We ran SOGGA on Mn2Rh4AlSi (P4/mmm) and found that its net spin moment is 1.12 Bohr magnetons per atom.